Formula, Case, Functional, Remark, ⁹¹Zr dipolar hyperfine term T (A∥ = a_iso + 2T) [MHz]
monoclinic zirconia, "Sr-C pair (Sr(Zr)–C(O)), charge -1, spin 1/2, on the O site with 3 Zr at a mean 2.09 Å, about C1 symmetry, nucleus: Zr with 6 O at 2.04 to 2.32 Å and 1 C at 2.27 Å, 2.27 Å from the atom with the most spin", hybrid DFT (HSE06), the isotropic part lacks core polarization, -1.23